r²SCANh run on MgZn3Si3As6S (R3) finished: theoretical band gap = 2.3 eV
r²SCAN run on AgO (silver(II) oxide) (C2/m), (100) surface plane finished: work function = 5.8 eV
r²SCAN+rVV10, Reuss's bound at 300 K run on Li2CuP (F-43m) finished: Reuss bulk modulus at 300 K by r2SCAN = 70.7 GPa
r²SCAN+U run on PrMoO3 (Pnma) finished: shear modulus = 70 GPa, Young's modulus = 186 GPa
r²SCAN run on Y2O3 (yttrium oxide) (R-3c), (10-14) surface plane finished: surface energy = 1.4 J/m2; vs observed: Y2O3 (cubic, Ia-3): mean surface energy 1.66 J/m² (surface enthalpy)
r²SCAN+rVV10 run on ordered InSb0.75As0.25 (P-43m) finished: bulk modulus = 49 GPa
r²SCAN, Reuss's bound at 300 K run on VMoMn2Si2 (P-62m) finished: Reuss bulk modulus at 300 K by r2SCAN = 158.7 GPa
Boltzmann equation in r²SCAN+D4 run on GeSi2As (P-3m1), temperature: 300 finished: mean lattice thermal conductivity at 300 K by the Boltzmann equation in r2SCAN = 40.16 W/(m K), lattice thermal conductivity in r2SCAN with dispersion forces at 300 K in the worst direction = 3.12 W/(m K), ratio of the best direction's lattice thermal conductivity to the worst's at 300 K by the Boltzmann equation in r2SCAN = 18.80, mean width of the phonons, as a share of their frequency, in r2SCAN with dispersion forces at 300 K = 0.4 %, share of the lattice thermal conductivity that is tunnelling between modes at 300 K by the Boltzmann equation in r2SCAN = 0.14 %
r²SCAN run on GdAu3O6 (C2/c) finished: shear modulus = 47 GPa, Young's modulus = 124 GPa
r²SCAN run on ScTe2 (Immm) finished: density = 6.03 g/cm³, energy above competing phases = 83 meV/atom, cohesive energy = 3.97 eV/atom, states at Fermi level = 0.27 per eV per atom
r²SCAN run on Si2O3 (silicon sesquioxide) (R-3c) finished: shear modulus = 29 GPa, Young's modulus = 70 GPa
r²SCAN with the coupling to phonons run on KLiC12 (P6/mmm), spin-orbit: if heavy finished: Sommerfeld coefficient γ in r2SCAN, with any correction for spin-orbit coupling = 11.12 mJ/(mol K²)
Meep, on r²SCAN run on OsCuAl3 (P3m1) finished: wire-grid extinction ratio at 365 nm = 22.1 dB, wire-grid transmittance at 365 nm = 65 %
PBEsol run on W2ReTc (Fm-3m) finished: shear modulus = 130 GPa, Young's modulus = 346 GPa
Boltzmann equation in PET-OMat, on a structure that the potential relaxed and DFT didn't run on HfVO4 (Pca21), temperature: 300 finished: share of the lattice thermal conductivity that is tunnelling between modes at 300 K by the Boltzmann equation in a learned potential = 16.00 %, share of the heat-carrying phonons' scattering that is by four-phonon collisions at 300 K by the Boltzmann equation in a learned potential = 3.0 %, free path beyond which half of the heat is carried at 300 K by the Boltzmann equation in a learned potential = 11.6 nm, lattice thermal conductivity along a at 300 K by the Boltzmann equation in a learned potential = 2.82 W/(m K), lattice thermal conductivity along b at 300 K by the Boltzmann equation in a learned potential = 2.79 W/(m K), lattice thermal conductivity along c at 300 K by the Boltzmann equation in a learned potential = 3.98 W/(m K)
r²SCAN+rVV10 run on As2TeSe2 (C2/m) finished: net magnetic moment = 0.0 μB/atom
r²SCAN run on V3CrCoB4 (Cm) finished: energy above competing phases = 46 meV/atom, states at Fermi level = 0.49 per eV per atom
LDA run on BaNiO3 (barium nickelate) (P63cm), (11-20) surface plane, spin-paired calculation finished: ionization energy = 3.8 eV
TASK run on IrSiSe3 (P-31m) finished: theoretical excess of the least direct gap over the band gap in TASK = 0.12 eV
r²SCAN+rVV10 run on Bi2O2ICl (P4mm) finished: bulk modulus = 44 GPa
r²SCAN run on Ni5Be4Si4 (P-43m) finished: density = 5.06 g/cm³, energy above competing phases = 103 meV/atom, cohesive energy = 4.74 eV/atom, states at Fermi level = 0.43 per eV per atom
HSE06 run on GaPON2 (Cc) finished: volume = 13 Å³/atom
LDA run on MgPtBi (F-43m) finished: shear modulus = 34 GPa, Young's modulus = 91 GPa
r²SCAN run on FeB-type hafnium monosilicide (Pnma) finished: resistivity times mean free path = 32.2 10⁻¹⁶ Ω m², resistivity times mean free path, along the best axis = 29.3 10⁻¹⁶ Ω m², resistivity times mean free path, along the worst axis = 35.2 10⁻¹⁶ Ω m², spin polarisation of the current, negative for the minority spin = 0.00 %
r²SCAN+DMFT at 600 K with no U on the anions run on Ti4N5 (I4/m), double counting: following, bands: r2scan, kelvin: 600, wavelength: 5000 finished: paramagnet's gap in DMFT's optics = 0.0 eV, reflectance at 5000 nm by DMFT = 92 %, absorption coefficient at 5000 nm by DMFT = 32.0 per μm, weight of the conductivity under 0.5 eV by DMFT, as a share of the bands' = 92 %, solar absorptance of a flat surface by DMFT = 63 %, daylight transmittance of a metal's 10 nm film by DMFT = 43 %
r²SCAN+U run on TlBiCu4W2O12 (P212121) finished: net magnetic moment = 0.0 μB/atom
PBEsol run on alpha-tin monoxide finished: theoretical band gap = 0.0 eV; vs observed: band gap 0.7 eV (indirect, optical absorption)
r²SCAN run on Ta3B8 (Fmmm) finished: volume = 10 Å³/atom
r²SCAN, from the Fermi surface run on DyNiAl4 (Cmcm) finished: mean plasma frequency = 4.40 eV
r²SCAN run on KAu5Ga8 (P-3m1) finished: formation energy = -0.2 eV/atom
r²SCAN+rVV10 run on Cd4ZnTe5 (R3m) finished: volume = 33 Å³/atom
r²SCAN, with independent particles run on TaWNi2B2 (P21/m) finished: film's extinction coefficient k at 365 nm = 2.73, film's refractive index n at 365 nm = 3.09